Pt2Ir3Al5 (space group P4/mmm) was studied in MACE-MPA-0 (machine-learned potential), where its isotropic shear modulus μ (Hill approximation) equals 85.72 GPa, its isotropic Young's modulus in the Voigt–Reuss–Hill (VRH) scheme equals 230.0 GPa, its stiffness matrix element C11 equals 400.7 GPa, its stiffness matrix element C12 equals 130.2 GPa, its stiffness matrix element C13 equals 204.2 GPa and its stiffness matrix element C33 equals 301.0 GPa.
Within r2SCAN, In₃AsS₃ (space group Cm, No. 8) (-1.5% biaxial strain parallel to (010)) is found to have a strain energy E_s of 2.801 meV atom⁻¹ and an average in-plane stress (σ_xx + σ_yy)/2 (tensile > 0) of -1.025 GPa.
Within vdW-DF3-opt1, HgAsP (space group P3m1, No. 156) is found to have an atomic volume of 24.5 Å^3/atom.
Within GW (G₀W₀@HSE06), KGaTe₂ (space group I4̄2d, No. 122) is found to have a theoretical band gap of 2.73 eV.
Within SCAN, KLiAuAs (space group R3m) is found to have a D(E) averaged from about 0.2 eV below to about 0.2 eV above E_F of 0.054 states/eV per atom.
Rh2Al3In3 (space group Pmc21) was studied in PBEsol, where its D(E) averaged from about 0.4 eV below to about 0.4 eV above E_F equals 0.364 states/eV per atom.
NaFeH₃ (space group P6₃/mmc, No. 194) (spiral magnetic structure, 90° turn angle) was studied in AM05, where its magnetization M equals 0.00 Bohr magnetons per atom.
Mo15Sn2Se19 (space group R-3c) (-3% biaxial strain in the (0001) plane, other dimensions held) was studied in HSE06, where its strain energy E_s equals 14.25 meV atom⁻¹ and its average in-plane stress (σ_xx + σ_yy)/2 (tensile > 0) equals -3.755 GPa.
RhAg₃Cu₄ (space group Pmm2, No. 25) was studied in r2SCAN, where its D(E) averaged from about 0.2 eV below to about 0.2 eV above E_F equals 0.439 states/eV per atom.
La₄PtSeS₂ (space group P2/m, No. 10) was studied in PBEsol, where its theoretical band gap equals 0.00 eV.
Within LAK, Ni₄Mo₃WS₁₆ (space group C2, No. 5) is found to have a D(E) averaged from about 0.4 eV below to about 0.4 eV above E_F of 0.557 states/eV per atom.
NaLi₂AcP₂ (space group P3̄m1, No. 164) was studied in HSE12, where its absorption edge at α = 10 μm⁻¹ equals 2.307 eV, its R at 589 nm equals 30.41 %, its n at 589 nm equals 3.455, its extinction coefficient at 589 nm equals 0.113, its n at 193 nm equals 2.277 and its extinction coefficient at 193 nm equals 2.496.